Computed values

cubic GaCr<sub>4</sub>S<sub>8</sub> (space group F-43m) was studied in r2SCAN meta-GGA, where its unscreened plasma energy of free electrons equals 0.80 eV, its lowest plasmon equals 20.60 eV, its sunlight absorbed by an opaque piece equals 71 %, its daylight through a 10 nm film equals 51 % and its mean interband ε2 from 800 to 2500 nm equals 3.7.